DFT results

Within HSE06, a nitrogen-for-oxygen substitution (N_O) in HfO2 (Pca2_1) (charge +2, spin 1/2, on the O site with 3 Hf at a mean 2.10 Å, about C1 symmetry, nucleus: Hf with 6 O at 2.05 to 2.20 Å and 1 N at 2.20 Å, 2.2 Å from the atom with the most spin) (remark: the electron may be partly the host's own) is found to have a site spin magnetisation (Voronoi-cell integration) of -0.008 electrons and a d-orbital spin population in the atom's PAW sphere of -0.009 electrons. Within r2SCAN on HSE06 geometries, O on C's site next to a vacancy of Si in 3C-SiC (F-43m) (3C polytype, charge +1, spin 3/2, about C3v symmetry, nucleus: Si with 4 C at 1.85 to 1.89 Å, 1.85 Å from the atom with the most spin, mean of 3 alike) (remark: a state with opposed spins is lower; not HSE06's ground state) is found to have a site spin magnetisation (Voronoi-cell integration) of 0.006 electrons. Within r2SCAN on HSE06 geometries, the hydrogen-aluminum pair (H_i–Al_Si) in quartz (SiO2) (P3_221) (charge +1, spin 1/2, about C1 symmetry, nucleus: Si with 4 O at 1.60 to 1.61 Å, 3.66 Å from the atom with the most spin) (remark: HSE06, which gave the structure, may spread the hole too far) is found to have a site spin magnetisation (Voronoi-cell integration) of -0.004 electrons. An yttrium interstitial defect (Y_i) in Si (charge +2, spin 1/2, about C3v symmetry, nucleus: Y with 10 Si at 2.55 to 2.87 Å, part of the defect and with the most spin) was studied in PBEsol on HSE06 geometries, where its site spin magnetisation (Voronoi-cell integration) equals 0.128 electrons. The vacancy-magnesium pair (Va_N–Mg_Si) in beta-Si3N4 (charge 0, spin 1/2, on the N site with 3 Si at a mean 1.73 Å, about Cs symmetry, nucleus: Si with 3 N at 1.69 Å, with the most spin) was studied in PBEsol on HSE06 geometries (remark: this charge is never the stable one), where its site spin magnetisation (Voronoi-cell integration) equals 0.243 electrons.